* Hf4Mn [Ibam], -0.5% biaxial strain parallel to (001): PBEsol unit cell dimension a 5.752 Å, cell parameter along the b axis 12.58 Å, c 5.368 Å, density 13.15 g/cm^3, average distance from each atom to its closest neighbor 2.628 Å, smallest first-neighbour distance of hafnium 2.555 Å
* ScZr2In3 [Cmmm], -2.4% biaxial strain in the (010) plane: r2SCAN unit cell dimension a 4.356 Å, cell parameter along the b axis 13.72 Å, c 4.304 Å, density 7.382 g/cm^3, average distance from each atom to its closest neighbor 3.062 Å, smallest first-neighbour distance of scandium 3.062 Å